Computed values

Formula; Space group; Case; Functional; Result
CaF2-type nickel disilicide(111) surface; -; 9.4 Å film; DFT (PBE); mean density of states in a window of roughly ±0.2 eV centred on EF 0.316 states/eV per atom
N3Sc2Y(10-10) surface; P-3m1, #164; 8.5 Å film; DFT (PBEsol); mean density of states in a window of roughly ±0.2 eV centred on EF 0.356 states/eV per atom
lead (Pb); -; (0001) slab, about 15 Å thick; DFT-LDA; mean density of states in a window of roughly ±0.2 eV centred on EF 0.663 states/eV per atom
CrCuF4; Cmmm, #65; -; DFT (PBEsol); "mean density of states in a window of roughly ±0.2 eV centred on EF 0.297 states/eV per atom; spin polarisation near the Fermi level 99.06 %; maximum spin magnetic moment on a single atom 2.958 μ_B"